DFT results

## Hf on Si's site near the interface of monoclinic HfO2(001) on amorphous SiO2, within a-SiO2, 2.6 Å beyond interface 2, first shell of 4 O
DFT-HSE06 results
remark: one site in one model; its depth differs with its charge
net spin moment (charge state +2): 0.00 μB
length of the Hf atom's shortest bond, to O (charge state +2): 1.956 Å
intrinsic atomic orbital (IAO) charge of the Hf atom (charge state +2): 1.67 e